Simulation summary

compound, symmetry, theory, bulk modulus K [GPa]
InNaSe2, No. 166, PET-OMAD-S (machine-learned potential), 41